1. Ba4Au3Al (space group Pmm2): DFT-r2SCAN lattice parameter a 4.703 Å, lattice parameter b 4.819 Å, cell length c 12.30 Å
2. Pd4CuIn (space group C2/m), (110) surface, 10.4 Å film: DFT-PBEsol DOS within ~0.2 eV of EF 0.538 states/eV per atom